an O vacancy in amorphous InGaZnO4, mean over O sites bonded to 1 In + 2 Zn by r2SCAN (remark: a learned potential made the glass; not checked against measurements) → energy relative to the average O site (charge +2) -0.18 eV